crystal  symmetry  case  functional  remark  result
hexagonal ScCu2Al3  P6/mmm, No. 191  -  rMS-RPBEl  -  density of states within about 0.2 eV of the Fermi level 0.276 states/eV per atom
tetragonal Mg2Hf2Nb  I4/mmm, No. 139  -  v2-sregTM  -  density of states within about 0.2 eV of the Fermi level 0.678 states/eV per atom
Pd4Au5  I4/mmm  -  LDA  -  density of states within about 0.2 eV of the Fermi level 0.550 states/eV per atom
orthorhombic MgZnLa2Ge2  Immm, No. 71  -  optB86b-vdW  -  density of states within about 0.2 eV of the Fermi level 0.538 states/eV per atom
Ti2V2C3  R3m  +2% biaxial strain in the (0001) plane  PBEsol  -  density of states within about 0.2 eV of the Fermi level 0.524 states/eV per atom; energy relative to the unstrained cell 10.98 meV/atom; mean in-plane stress, positive in tension 8.560 GPa
Eu2BiSb2  Immm  -1% uniaxial strain along [010]  BEEF-vdW  -  density of states within about 0.2 eV of the Fermi level 1.176 states/eV per atom; spin polarisation near the Fermi level 69.57 %; largest spin moment on one atom 6.579 μB
rhombohedral Cu2CrCl6  R3, No. 146  -  LDA  -  density of states within about 0.2 eV of the Fermi level 0.765 states/eV per atom; spin polarisation near the Fermi level 91.53 %; largest spin moment on one atom 2.314 μB
rhombohedral Hf2NbMo3  R-3m, No. 166  -  mBEEF  -  density of states within about 0.2 eV of the Fermi level 0.594 states/eV per atom
hexagonal NbS  P-6m2, No. 187  +2% (10-10) biaxial strain  PBEsol  -  density of states within about 0.2 eV of the Fermi level 0.622 states/eV per atom; mean Fermi velocity 5.768 10⁵ m/s; energy relative to the unstrained cell 13.99 meV/atom; mean in-plane stress, positive in tension 7.205 GPa
tetragonal MoCrPt6  P4/mmm, No. 123  +2% (100) biaxial strain  r²SCAN  -  density of states within about 0.2 eV of the Fermi level 0.767 states/eV per atom; spin polarisation near the Fermi level 44.81 %; largest spin moment on one atom 3.567 μB; energy relative to the unstrained cell 11.13 meV/atom; mean in-plane stress, positive in tension 5.690 GPa
PbGe3  P-4m2  +1% biaxial strain in the (110) plane  MS2  -  density of states within about 0.2 eV of the Fermi level 0.090 states/eV per atom; energy relative to the unstrained cell 1.424 meV/atom; mean in-plane stress, positive in tension 0.838 GPa
trigonal Ru2Co7Ni  P3m1, No. 156  pressurized to 20 GPa  PBEsol  -  density of states within about 0.2 eV of the Fermi level 0.999 states/eV per atom; spin polarisation near the Fermi level -21.59 %; largest spin moment on one atom 1.564 μB
TiCrAs2  Pmc21  on the lattice of TiMoAs2  BLYP  -  density of states within about 0.2 eV of the Fermi level 0.663 states/eV per atom
2Ha-TaSe2  -  -3% [11-20] uniaxial strain  OFR2  -  density of states within about 0.2 eV of the Fermi level 0.798 states/eV per atom
famatinite-type Cu3SbSe4  -  -  AM05  -  density of states within about 0.2 eV of the Fermi level 0.390 states/eV per atom
rhombohedral Ti3NiS6  R-3, No. 148  -0.8% (0001) biaxial strain  PBEsol  -  density of states within about 0.2 eV of the Fermi level 0.359 states/eV per atom; energy relative to the unstrained cell 1.476 meV/atom; mean in-plane stress, positive in tension -1.624 GPa
monoclinic Sn3Ge2  Cm, No. 8  -  HSEsol  -  density of states within about 0.2 eV of the Fermi level 0.368 states/eV per atom
monoclinic Pd4AuIn  C2/m, No. 12  -  LAK  -  density of states within about 0.2 eV of the Fermi level 0.374 states/eV per atom
tetragonal V6WFe  P4/mmm, No. 123  -  OFR2  -  density of states within about 0.2 eV of the Fermi level 1.032 states/eV per atom
Li2CaAg2P2  R-3m  -2.4% biaxial strain in the (10-10) plane  TPSS  -  density of states within about 0.2 eV of the Fermi level 0.103 states/eV per atom
Ru8Si  I4/mmm  -1.2% uniaxial strain along [110]  HSE06  -  density of states within about 0.2 eV of the Fermi level 0.618 states/eV per atom; energy relative to the unstrained cell 2.231 meV/atom; uniaxial stress, positive in tension -4.505 GPa
orthorhombic Co4PtFe  Pmm2, No. 25  -  LDA  -  density of states within about 0.2 eV of the Fermi level 1.092 states/eV per atom; spin polarisation near the Fermi level -44.25 %; largest spin moment on one atom 2.489 μB; orbital moment of the most magnetic element 0.072 μB
cubic HfRhAgSn  F-43m, No. 216  -  MS1  -  density of states within about 0.2 eV of the Fermi level 0.269 states/eV per atom; mean Fermi velocity 3.193 10⁵ m/s
SrCaPd2Al4Si2  C2  -  HSEsol  -  density of states within about 0.2 eV of the Fermi level 0.223 states/eV per atom
orthorhombic Ti4MoSi3  Cmmm, No. 65  pressurized to 2 GPa  LAK  -  density of states within about 0.2 eV of the Fermi level 0.787 states/eV per atom
epsilon-Mn  -  calculated at 10 GPa from an initial hcp cell  PBEsol+SOC  -  density of states within about 0.2 eV of the Fermi level 1.268 states/eV per atom; enthalpy relative to the P63/mmc structure -15.34 meV/atom
tetragonal WPt4  I4/m, No. 87  -  EV93  -  density of states within about 0.2 eV of the Fermi level 0.848 states/eV per atom
GeGa2Se4  -  nanosheet  rev-vdW-DF2  -  density of states within about 0.2 eV of the Fermi level 0.213 states/eV per atom
tetragonal TaRh2Al5  I4/mmm, No. 139  -  AM05  -  density of states within about 0.2 eV of the Fermi level 0.175 states/eV per atom
Hg7Al  Fm-3m  on the lattice of Au7Al  mBEEF  doubtful  density of states within about 0.2 eV of the Fermi level 0.247 states/eV per atom
Ti5Al2C3  R-3m  +1% uniaxial strain along [11-20]  vdW-DF-cx  -  density of states within about 0.2 eV of the Fermi level 0.340 states/eV per atom
tetragonal TiNi4Al5  P4/mmm, No. 123  +1% (001) biaxial strain  TM  -  density of states within about 0.2 eV of the Fermi level 0.500 states/eV per atom